We ran PBEsol+DMFT on Ag2 Cr2 Se6 Ti1 in P-31m and found that its largest paramagnetic-state d-shell local moment at long times is 3.187 μB and its max. instantaneous d moment is 3.416 μB.